Computed values

HSE12s predicts that a neutral silicon vacancy (4-fold site) in CaZrFe$_4$Si$_4$ in No. 123 (40-atom simulation cell) (remark: doubtful) has a total spin moment per cell of 41.5 μB. mTASK predicts that zinc at the aluminum position in AlSCl in No. 11 (substitution level 1/8) has a total spin moment per cell of 0.998 μB and a largest on-site spin moment of 0.404 μB. WC predicts that iridium at the osmium position in Li$_4$OsH$_6$ in No. 167 (substitution level 1/4) (remark: doubtful) has a total spin moment per cell of 0.324 μB and a largest on-site spin moment of 0.054 μB. r2SCAN meta-GGA gives germanium at the nitrogen position (4-fold site) in LaTaN$_2$O in No. 11 (substitution level 1/12) a total spin moment per cell of 1 μB and a largest on-site spin moment of 0.293 μB.